Simulation summary

harmonic transition-state theory on RPBE//rev-vdW-DF2 run on BHF2* dissociation to BF2* + H* at the (111) surface of rhodium (remark: no saddle, as the path falls straight to the products; a reactant or product has no intact minimum) finished: log10 of the backward rate constant in s⁻¹ (300 °C, per site at unit coverages) = 8.2
PBEsol run on perovskite-type CaTiO3 co-doped on the Ti sublattice with 1 Zn and 2 Nb per 8 formula units, lowest arrangement found, stress-free, space group P1, pseudocubic axes a ≤ b ≤ c, single domain at 0 K and fixed strain (remark: the same calculation in r2SCAN+rVV10 missed its lab check; the cell is polar, so this may be a frozen ferroelectric's response; r2SCAN+rVV10 overestimates undoped CaTiO3's permittivity) finished: mean static permittivity = 172, static permittivity along a = 168, static permittivity along b = 223, static permittivity along c = 124